Simulation summary

crystal & space group & system & functional & E_surf [J m-2] \\
\hline
BiAsO4 & I41/a & (001) surface, 8.7 Å film & SevenNet-0 (machine-learned potential) & 0.44 \\